First-principles data

Crystal, Space group, System, Method, Longest Ir–neighbour distance in the first coordination sphere [angstrom], Strain averaged over the two transverse directions [%]
orthorhombic Ir3FeHf2, "Cmmm, no. 65", [001] axis strained uniaxially by +0.75%, PBEsol, 2.940, -0.353